Simulation summary

According to LAK with a full core hole on r2SCAN geometries, an O atom (neighbours Ga at 1.85 Å (which has 4 O), Ga at 1.89 Å (4 O), In at 2.13 Å (5 O); 2.38 Å from the defect) at an O vacancy (charge +2; the missing O was bonded to 1 In and 2 Ga; nearest metals Ga at 1.9 Å, In at 2.2 Å, Ga at 2.3 Å, Ga at 3.2 Å and Ga at 3.3 Å) in amorphous In-Ga oxide (In:Ga = 1:5) (1 eV broadening, energy scale calibrated to ZnO's measured peak) (remark: such values missed their lab check; a learned potential made the glass) has an O K-edge absorption onset at a cross section of 0.25 Mb of 532.46 eV, an O K-edge XAS intensity-weighted average energy (IWAE, 528–548 eV) of 538.56 eV, an E_peak (O K-edge XAS, peak 1 of 2) of 533.8 eV and an energy of the 2nd of 2 maxima in the oxygen K-edge X-ray absorption spectrum of 535.8 eV.